We ran r2SCAN+rVV10 on the reaction H(g) → H(surface) on clean RuAl(110) surface after uptake of 1.0 H atoms/nm² (periodic surface cell, 1.00 nm² in area) (remark: this method missed its lab check; r2SCAN+rVV10's magnetism here may be an artefact) and found that its mean differential reaction energy over the range from zero to this coverage is -3.11 eV.

We ran r2SCAN+rVV10 on the reaction N(g) → N(surface) on clean Cu(110) surface after uptake of 16.7 N atoms/nm² (periodic surface cell, 0.72 nm² in area) (remark: this method missed its lab check; a rebuilt layer, which a real surface needn't reach; the slab may be too thin) and found that its mean differential reaction energy over the range from zero to this coverage is -4.05 eV.

When the reaction S(g) → S(surface) on clean NiAl(110) surface after uptake of 17.3 S atoms/nm² (periodic surface cell, 0.92 nm² in area) is calculated with RPBE//r2SCAN+rVV10 (remark: r2SCAN+rVV10 missed its lab check; a rebuilt layer, which a real surface needn't reach; r2SCAN+rVV10's magnetism here may be an artefact), the mean differential reaction energy over the range from zero to this coverage is -3.72 eV.

When the reaction Br(g) → Br(surface) on initially bare Si0.5Ge0.5(100), with buckled dimers (p(2×2)), after adsorbing 1.6 Br per nm² (periodic surface cell, 1.23 nm² in area) is calculated with RPBE//r2SCAN+rVV10 (remark: r2SCAN+rVV10 missed its lab check on metals; one random arrangement of the alloy), the mean differential reaction energy over the range from zero to this coverage is -2.84 eV.

We ran r2SCAN+rVV10 on the reaction HF(g) → F(surface) + 1/2 H2(g) on clean Al(110) surface after uptake of 13.3 F atoms/nm² (periodic surface cell, 0.90 nm² in area) (remark: this method missed its lab check; a rebuilt layer, which a real surface needn't reach) and found that its mean differential reaction energy over the range from zero to this coverage is -2.01 eV.

When the reaction O(surface) + 2 HCl(g) → 2 Cl(surface) + H2O(g) on initially bare anatase TiO2(101), after replacing 7.8 O per nm² by 2 Cl each (1.16 nm² cell) is calculated with rev-vdW-DF2//r2SCAN+rVV10 (remark: not checked against measurements; a rebuilt layer, which a real surface needn't reach), the mean differential reaction energy over the range from zero to this coverage is -0.47 eV and the mean ΔE_rxn from 5.2 nm⁻² up to this coverage is -0.22 eV.

We ran r2SCAN+rVV10 on the reaction HF(g) → HF(surface, split or whole) on Si(100)-(2×1), with one H on each dimer atom, after adsorbing 5.1 HF per nm² (1.18 nm² cell) (remark: this method missed its lab check on metals; a rebuilt layer, which a real surface needn't reach) and found that its mean differential reaction energy over the range from zero to this coverage is -1.40 eV and its mean ΔE_rxn from 3.4 nm⁻² up to this coverage is -1.46 eV.

We ran r2SCAN+rVV10 on the reaction O(surface) + F2(g) → 2 F(surface) + 1/2 O2(g) on rearranged form of amorphous SiO2 with F, after replacing 1.4 O per nm² by 2 F each (1.45 nm² cell) (remark: not checked against measurements; one patch of a glass that a learned potential made) and found that its mean differential reaction energy over the range from zero to this coverage is -4.39 eV.